a single Bi adatom on Ta(100) by r²SCAN+rVV10 -> adatom–Ta bond length (shortest) at the lowest-barrier diffusion transition state 2.85 Å, adatom height at the transition state of the easiest hop, relative to the clean surface's outermost atom 2.46 Å, Bader charge at the transition state for the most favourable hop -0.70 e, Hirshfeld spin moment (absolute value) of the diffusing adatom at the top of the lowest hopping barrier 0.00 μ_B